{"compound": "β-Ga₂O₃", "system": "Sn_Ga–Li_Ga center, charge 0, spin 1/2, on the Ga site with 6 O at a mean 2.00 Å and the Ga site with 6 O at a mean 2.00 Å, about C1 symmetry, nucleus: Ga with 4 O at 1.81 to 1.90 Å, 1.9 Å from the atom with the most spin", "method": "HSE06", "remark": "the isotropic part lacks core polarization", "A_iso(⁶⁹Ga) [MHz]": -85.6, "Ga-69 dipolar hyperfine constant A_dip (A∥ = A_iso + 2A_dip) [MHz]": 2.28}